Simulation summary

## BaIn2Te2Se2 in Cccm
r²SCAN+rVV10 results
bulk modulus: 27 GPa

## Ba3BAsS7 in No. 62
r²SCAN+rVV10 results
E above hull: 2 meV/atom
atomization energy per atom: 4.62 eV/atom
density ρ: 3.84 g/cm^3